DFT results

At the PET-MAD-S 1.6 (machine-learned potential) level, tetragonal Cu3Ba2LuO6 (space group P4/mmm, #123) (-1.6% biaxial strain in the (001) plane) shows a strain energy of 7.243 meV atom⁻¹ and an avg. in-plane stress (+ = tension) of -5.087 GPa.

At the GFN1-xTB (tight binding) level, monoclinic Ti6CN5 (space group P2/m, #10) (+3.38% shear strain between [010] and [100]) shows a strain energy of 3.697 meV atom⁻¹ and a tangential stress of 3.725 GPa.

According to SevenNet-0+D3(BJ) (machine-learned potential), antiperovskite InTi3N (+2.25% uniaxial strain along [110], other dimensions held) has a strain energy of 5.075 meV atom⁻¹ and a σ (uniaxial, tension positive) of 4.939 GPa.

At the DFT (r2SCAN) level, a sheet of ZrS2 (+2% uniaxial strain along a shortest lattice vector) shows a strain energy of 3.615 meV atom⁻¹ and an in-plane uniaxial stress (+ tensile, − compressive) of 1.495 N/m.

At the DFT (r2SCAN) level, gamma-VLi3O4 (-3% uniaxial strain along [001]) shows a strain energy of 2.207 meV atom⁻¹ and a σ (uniaxial, tension positive) of -1.553 GPa.

According to MACE-MPA-0+D3(BJ) (machine-learned potential), cubic Ga4ZnCdO8 (space group F-43m, #216) (-1.2% uniaxial strain along [110]) has a strain energy of 0.856 meV atom⁻¹ and a σ (uniaxial, tension positive) of -2.056 GPa.

At the MEAM (force field) level, L12 NiPt3 (space group Pm-3m) (-3.6% biaxial strain in the (110) plane) shows a strain energy of 39.43 meV atom⁻¹ and an avg. in-plane stress (+ = tension) of -12.32 GPa.

According to DFT (PBE), tetragonal GaInN2 (space group P-4m2, #115) (-1% biaxial strain in the (001) plane) has a strain energy of 1.641 meV atom⁻¹ and an avg. in-plane stress (+ = tension) of -1.881 GPa.